Formula, Space group, Case, Method, Remark, Result
reaction (Cp)* → CHCHCHCHCH* on Rh(111) precovered with 4.0 CO per nm², -, lateral cell area: 1.01 nm², rev-vdW-DF2, -, d(C–C) at the saddle point for the bond being cleaved 1.99 Å; magnitude of the imaginary frequency at the transition state in the rigid-slab approximation 497 cm⁻¹; total net Bader charge of the adsorbed species in the TS geometry -0.11 e; zero-point energy contribution to the forward activation barrier -0.09 eV
one N atom replacing one O atom in amorphous In-Ga-Zn oxide (In:Ga:Zn atomic ratio 4:2:3), -, -, HISS, "a learned potential made the glass; not checked against measurements, and a related check on crystals missed", "width (standard deviation) of the distribution over sites of V_O filling energies (from half a molecule of N2, charge going from 0 to -1, EF = E_CBM) 0.76 eV"
4H-SiC, P63mc, "Te migration by the vacancy mechanism, path: the lowest for long-range travel within one plane, on Si's site, paired with a vacancy of Si, charge -2", r2SCAN, a rival form or path lies close; not checked against measurements, "migration barrier at a hydrostatic volumetric strain of -1.5% 4.450 eV; migration barrier at a hydrostatic volumetric strain of +1.5% 4.220 eV; migration energy at -2% biaxial strain in the (001) plane 4.761 eV; migration energy at +2% biaxial strain in the (001) plane 3.922 eV; diffusion barrier for the most favourable orientation under uniaxial [100] loading, strain -1% 4.396 eV; diffusion barrier for the most favourable orientation under uniaxial [100] loading, strain +1% 4.279 eV"
orthorhombic NiSi (nickel monosilicide), Pnma, "dissolved Au, chemical-potential range limited by precipitation of the pure elements or by vacancies forming spontaneously, without other compounds as competing phases", r2SCAN, this method missed its lab check, "activation energy for Si-vacancy-mediated diffusion at equilibrium under Ni-rich conditions, referenced to the most stable site 2.10 eV; equilibrium Ea for Si-vacancy-assisted diffusion from the ground-state site, Si-rich 3.75 eV"
pair of neutral C and La atoms in vacuum, -, "lowest-energy state found, zero impact parameter, as a function of c.m. collision energy", scalar-relativistic MP2, "not checked against measurements; less sure, as one determinant describes the pair poorly", distance of closest approach at 30 eV 1.120 Å; distance of closest approach at 3000 eV 0.280 Å
H at the Σ5 [001] symmetric tilt grain boundary with (310) boundary plane in fcc Ir, -, with 1.07 solute atoms per square nanometre, RPBE, the same calculation in r2SCAN missed its lab check, "minimum segregation energy over all sites, relative to the most stable bulk Ir site (negative if bound) -0.73 eV"
Langmuir–Hinshelwood step H2* + O* → OH* + H* on the (110) surface of Mo precovered with 8.0 O per nm², -, lateral cell area: 1.12 nm², rev-vdW-DF2, "the layer rearranges into a higher form than its reference, and a lower one may exist", d(H–H) at the saddle point for the bond being cleaved 1.12 Å; H-O bond length in the transition state (forming bond) 1.22 Å; magnitude of the imaginary frequency at the transition state in the rigid-slab approximation 1393 cm⁻¹; total net Bader charge of the adsorbed species in the TS geometry -0.99 e; zero-point energy contribution to the forward activation barrier 0.02 eV
N/F-substituted SrTiO3 in the perovskite structure (1 O-site N and 1 O-site F per 8 f.u.), -, "zero-stress geometry in P1, lowest-energy atomic arrangement found, axes chosen so that apc ≤ bpc ≤ cpc", r2SCAN+rVV10, "not checked against measurements; functionals disagree on how polar it is; the cell is polar, so this may be a frozen ferroelectric's response; its symmetry isn't settled; omits the quantum motion that keeps real SrTiO3 non-polar; includes local shifts around the defects", ionic polarisation using formal charges 9.3 μC/cm2
"4-atom W cluster on bare WC(0001), ending in W", -, unreacted on the surface, PBEsol, the same calculation in r2SCAN+rVV10 missed its lab check, energy of the heaped or upright form less the flat-lying form 1.65 eV
reactant complex of the gas-phase reaction CH3C(O)OH + Si(OH)3(Si(OH)3) → SiH(OH)3 + Si(OH)3(OC(O)(CH3)), -, "singlet; second reactant: a molecular model of an oxygen vacancy, which is an Si-Si bond; surface modeled: silica", PW6B95-D3(BJ)//ωB97X-D3(BJ), not checked against measurements, ΔH_298 with respect to the isolated reactants -52.4 kJ/mol
HF-induced splitting of Al(OH)F(H2O)-OAl(OH)2(H2O) (Al2O3 model cluster) at its Al–O bond under aqueous conditions, -, "3 additional explicit water molecules, 1 M etchant, pathway in which the metal first binds the incoming group", PBE0-D3(BJ)/SMD//B3LYP-D4, "this method missed its lab check; the change with temperature is unreliable; the metal has fewer neighbors than in many solids, so may react far more easily than its film; the metal may hold too few waters; ωB97M-V's barriers on metals are below measured ones; forms with a further bridge, which can be much lower, were left out", log10(k_Eyring/s⁻¹) per bond at 80 °C with 1 mol/L etchant 4.7
a-SiO2 with a surface OH coverage of 4.1 per nm², -, "reaction O-H* + MoF6 → O-MoF5* + HF at a full inhibitor layer of bis(dimethylamino)dimethylsilane (bound by SiMe2(NMe2)2 + H* → SiC4H12N* + C2H7N; 2.1 per nm²), less one molecule per cell,, 1.45 nm² supercell, gas pressure 10 Pa", transition-state theory on rev-vdW-DF2//r2SCAN+rVV10, not checked against measurements; its electronic state is in doubt; one patch of a glass that a learned potential made; the reference layer relaxed to a lower form; the slab has a lower form; with estimated vibrations, "Arrhenius activation energy at 400 °C, relative to the adsorbed state 1.04 eV; log10 of the forward rate constant from the adsorbed state (s⁻¹) at 400 °C 4.3"
c-indium(III) oxide, -, "substitutional aluminum on the indium site (Al_In), charge +1, spin 1/2, on the In site with 6 O at a mean 2.19 Å, about C2 symmetry, nucleus: In with 6 O at 2.12 to 2.34 Å, 2.34 Å from the atom with the most spin, mean of 2 alike", r2SCAN on HSE06 geometries, -, CQ(¹¹⁵In) 206 MHz; ∫(ρ↑ − ρ↓) dV over the atom's Voronoi cell -0.004 electrons
amorphous SiO2 with one OH group to six Si (modelled as Si36O75H6), -, "reaction Si-OH + HF → Si-F + H2O of one molecule with one Si-OH bond, at one 1.61 Å bond picked as typical, with the attacked Si bonded to 4 O, and the leaving O to 1 H and 1 Si at an angle of 119° to the bond, with the molecule beside it, before it reacts", r2SCAN+rVV10, the glass is a bond-switching model, partial charge of the attacked silicon from Bader analysis 3.26 e; AIM charge on the departing oxygen atom -1.46 e; net atomic charge of the molecule's F from Bader analysis -0.78 e; Bader effective charge of the H atom that undergoes transfer 0.75 e
dimerized Si(100) (2×1) with a single H chemisorbed on every dimer atom, -, "recoil ejection of Si from the surface, kick along the outward normal to the Si atom, which has 4 Si-Si bonds to the surface and lies 2.61 Å below the highest atom, 1.18 nm² cell at 0 K, one trajectory after a recoil of 12.36 eV", r2SCAN molecular dynamics, -, instantaneous Ek of Si in the surface-normal direction at 55.06 fs 2.92 eV; instantaneous Ek of Si in the surface-normal direction at 67.73 fs 1.95 eV; instantaneous Ek of Si in the surface-normal direction at 83.13 fs 1.14 eV; instantaneous Ek of Si in the surface-normal direction at 105.13 fs 0.51 eV; instantaneous Ek of Si in the surface-normal direction at 140.33 fs 0.13 eV
"thermal ALD of TiAl on Al-terminated γ-TiAl(110) from Ti(N(CH3)2)3Cp, then Al(CH3)2Cl, then H2", -, "doses: 10 Pa for 2 s then 100 Pa for 10 s then 100 Pa for 10 s, with 5 s purges", a mean-field microkinetic model on RPBE//rev-vdW-DF2 (worse than guessing on published processes), "this model missed its lab check; the model has no sink for the precursor's carbon, so any that stays limits growth; no growth of TiAl, with solid C favoured; that may be false, as this functional puts deposition too far uphill", net per-cycle Al growth at 400 °C 0.00 atoms/nm²; net per-cycle Ti growth at 400 °C 0.00 atoms/nm²
"Hf0.5Zr0.5O2 in the tetragonal P42/nmc structure with Ca replacing 3.12% of the cations, charge-balanced by vacancies on 1.56% of the O sites", -, "zero pressure, one Zr16Hf15CaO63 SQS", r2SCAN+rVV10, this method missed its lab check, energy above the polar orthorhombic phase (Pca2_1) 35.3 meV per formula unit
gaseous RhMe(CO)⁻, -, "doublet, anion of: carbonyl(methyl)rhodium", ωB97X-D3(BJ), -, q_Hirshfeld(Rh) -0.10 e; methyl ligand charge (Hirshfeld) -0.50 e; Hirshfeld fragment charge of CO -0.39 e; Hirshfeld ρs(Rh) 1.06; spin population on the CH₃ ligand from Hirshfeld analysis 0.01; Hirshfeld Nα − Nβ for the carbonyl ligand -0.07
"Mg and Ta co-doped wurtzite AlN (33.3% and 16.7% of cation sites, respectively)", -, "zero pressure, one Al24Mg16Ta8N48 SQS", PBEsol, the same calculation in r2SCAN+rVV10 missed its lab check, "ion-clamped dielectric constant perpendicular to c 5.44; ε∞,∥ 6.01"
breakdown of Ir(CH2CHCH2)(CO) already adsorbed on Al/Ir-terminated IrAl(110) into Ir(CO)* and CH2CHCH2*, -, -, optB88-vdW//rev-vdW-DF2, the same calculation in rev-vdW-DF2 missed its lab check, activation energy from the adsorbed reactant 1.19 eV
Al(N(CH3)2)(dmap) adsorbed on Al/Ni-terminated NiAl(110), -, dmap: 1-dimethylamino-2-propoxide, r2SCAN+rVV10//rev-vdW-DF2, the same calculation in rev-vdW-DF2 missed its lab check, "formation energy E_f with respect to solid aluminum and gaseous CH4, H2O, NH3 and H2 2.98 eV"
product adduct in the gas-phase ligand-exchange reaction of NbBr5 with Al(CH3)2Cl to give NbBr4Cl and Al(CH3)2Br, -, spin-zero state, ωB97X-D3(BJ), -, distance between the Nb and Br atoms whose bond is broken in the reaction 2.70 Å; Nb–Br Mayer BO (bond cleaved in the reaction) 0.66; distance between the Al and Cl atoms whose bond is broken in the reaction 4.04 Å; Al–Cl Mayer BO (bond cleaved in the reaction) 0.00; separation of the niobium and chlorine atoms between which the reaction forms a bond 2.29 Å; Nb-Cl MBO (bond formed on reaction) 1.22
amorphous indium zinc oxide with an atomic In:Zn ratio of 1:1, -, "In atom (bonded to 6 O; 3.85 Å from the defect) at interstitial H (charge -1; as a hydroxyl; nearest metals Zn at 2.3 Å, In at 2.5 Å, In at 2.6 Å, In at 2.8 Å and In at 2.8 Å)", HSE06 on r2SCAN geometries, "such values missed their lab check, which had only other elements; a learned potential made the glass; metals trap two of the electrons, and in HSE06 such forms are almost never as stable as charge +1; includes a lasting rearrangement of the glass", ¹¹⁵In nuclear quadrupole coupling constant (C_Q) 106 MHz
CH3CHC adsorbed on Co(0001), -, -, rev-vdW-DF2, this method missed its lab check, energy of formation from CH4(g) and H2(g) 2.45 eV